First-principles data

r²SCAN+rVV10 run on methylated a-SiO2 (SiOCH model) with 2.8 Si-CH3 and 1.4 OH per nm², reaction O-H* + HfCp2Me2 → O-Hf(C5H5)2Me* + CH4 (HfCp2Me2 = bis(cyclopentadienyl)dimethylhafnium), 1.45 nm² surface unit cell (remark: one patch of a glass that a learned potential made; the slab may have a lower form) finished: length of the new Hf-O bond in the product = 1.97 Å
r²SCAN+rVV10 run on (-111) facet of monoclinic HfO2 bearing 2.3 terminal and 2.3 bridging hydroxyl (OH) groups per square nanometer, reaction HfCl4 → HfCl3* + Cl*, 1.31 nm² surface unit cell (remark: other bonds change too) finished: length of the new Hf-O bond in the product = 2.24 Å, length of the new Cl-Hf bond in the product = 2.44 Å
r²SCAN+rVV10 run on hydroxylated α-Al2O3(0001), with 15.3 bridging OH per nm², reaction O-H* + HfI4 → O-HfI3* + HI (first ligand exchange), 1.37 nm² cell finished: length of the new Hf-O bond in the product = 1.95 Å
r²SCAN+rVV10 run on amorphous WO3 slab with a surface OH density of 4.1 per nm², modeling the native oxide on tungsten, reaction O-H* + HfCp2Cl2 → O-Hf(C5H5)Cl2* + CpH (HfCp2Cl2 = dichlorobis(cyclopentadienyl)hafnium), 1.46 nm² surface unit cell (remark: one patch of a glass that a learned potential made) finished: length of the new Hf-O bond in the product = 1.99 Å